Simulation summary

* perovskite MnTiO3, (010) surface plane: r²SCAN+U surface energy 1.17 J/m²